Calculated properties

Task: estimate the WC result for BaScAu2Ga2 (P-3m1).
Answer: mean density of states in a window of roughly ±0.2 eV centred on E_F 0.560 states/eV per atom

Task: estimate the PET-OMat-S (machine-learned potential) result for Sc₃Ti₂GaCo₆ (Immm, orthorhombic).
Answer: formation enthalpy -0.39 eV atom⁻¹

Q: What does LDA give for CuAuZnGeS₄ (I4̄, tetragonal) (remark: doubtful: the cell and its end members may not have kept one structure)?
A: The energy of mixing ΔE_mix (reference states: Cu₂ZnGeS₄ and Au₂ZnGeS₄, both in space group I4̄) is 11.07 meV atom⁻¹.

Task: estimate the rVV10 result for HfZrPt₂S₆Se₂ (Cm, monoclinic).
Answer: B_0 43 GPa

Q: What does HSE give for MgAg₂In (Fm3̄m, cubic)?
A: The volume is 19.0 Å3/atom.

Task: estimate the GW (G₀W₀@HSE06) result for K₂CaZrS₄ (P2/m, monoclinic).
Answer: calculated energy band gap 2.82 eV

Q: What does SevenNet-l3i5+D3(BJ) (machine-learned potential) give for chalcopyrite magnesium silicon arsenide ((001)-plane biaxial strain: +3%)?
A: The softest optical mode frequency at q = 0 (negative if unstable) is 73.82 cm⁻¹.

Q: What does rVV10 give for Sn₄TiS₄Se₆ (P3m1, trigonal) ((0001)-plane biaxial strain: +2.25%)?
A: The volume is 25.4 Å3/atom.

Task: estimate the PET-MAD-S 1.6 (machine-learned potential) result for Fr₂K₄I₄BrCl (Cm, monoclinic).
Answer: shear modulus (VRH average) 5.66 GPa, polycrystalline Young's modulus (Hill) 14.43 GPa, highest Gamma-point phonon wavenumber of the calculated cell 133.0 cm⁻¹, ν (Hill average) 0.275, longitudinal wave velocity of the polycrystalline aggregate 2.222 km/s and polycrystalline shear wave velocity 1.238 km/s

Task: estimate the HSE result for Ba₃Y (Pmm2, orthorhombic).
Answer: formation enthalpy 0.25 eV atom⁻¹

Task: estimate the LDA result for YAlN₂ (P3m1, trigonal) (remark: doubtful: it includes the strain energy of another functional's geometry).
Answer: formation enthalpy -1.50 eV atom⁻¹

Task: estimate the vdW-DF3-opt2 result for YRhAuAg (Pmmm, orthorhombic).
Answer: volume 18.0 Å3/atom

Q: What does HSE give for La₂InSi (P4/mmm, tetragonal) (in the unit cell of La₂InGa) (remark: doubtful)?
A: The mean carrier speed at the Fermi energy is 4.224 10⁵ m/s.

Task: estimate the DD-r²SCANH result for Zn5CdS4Te2 (Cm).
Answer: calculated energy band gap 2.05 eV

Q: What does MACE-MPA-0 (machine-learned potential) give for CeIrCoO₆ (P312, trigonal)?
A: The softest optical mode frequency at q = 0 (negative if unstable) is 119.0 cm⁻¹.

Task: estimate the r²SCAN result for SrCaLa₄C₂Sn₂ (I4/mmm, tetragonal).
Answer: volume 28.2 Å3/atom

Q: What does rVV10 give for 1T-NbSe2 (P-3m1) (+1.5% uniaxial strain along [1-100])?
A: The mean density of states in a window of roughly ±0.2 eV centred on E_F is 0.665 states/eV per atom, the mean carrier speed at the Fermi energy is 4.129 10⁵ m/s, the strain energy is 1.546 meV atom⁻¹ and the axial stress under uniaxial loading (tensile positive) is 1.449 GPa.

Q: What does PET-MAD-S 1.6 (machine-learned potential) give for NaIn₂GaF₆ (Fm3̄m, cubic)?
A: The shear modulus (VRH average) is 18.40 GPa, the polycrystalline Young's modulus (Hill) is 49.48 GPa, the C11 is 88.47 GPa, the C12 is 35.13 GPa, the C44 is 14.30 GPa and the ν (Hill average) is 0.344.

Q: What does GGA-PBEsol give for BaAs₃ (C2/m, monoclinic) ((001)-plane biaxial strain: +0.8%)?
A: The volume is 26.8 Å3/atom.

Task: estimate the r²SCAN result for CrMo₂Ir₆Zn₃ (Cmmm, orthorhombic).
Answer: mean density of states in a window of roughly ±0.4 eV centred on E_F 0.535 states/eV per atom

Task: estimate the PET-OMat-S (machine-learned potential) result for Al2Sn2Se3S (Fmm2) (-4.5% uniaxial strain along [010], other dimensions held) (remark: without LO-TO splitting).
Answer: highest phonon wavenumber at q = 0 (without LO–TO splitting) 435 cm⁻¹

Q: What does AM05 give for CdTa₂O₆ (cadmium metatantalate) (Imm2, orthorhombic) (in the unit cell of ZnTa₂O₆)?
A: The calculated energy band gap is 2.73 eV.

Q: What does optB88-vdW give for Zn₅CdS₂Se₄ (P1, triclinic)?
A: The electron effective mass is 0.11 m0.

Q: What does SevenNet-0 (machine-learned potential) give for CaRh₃SnGe (P6̄m2, hexagonal)?
A: The volume is 19.0 Å3/atom.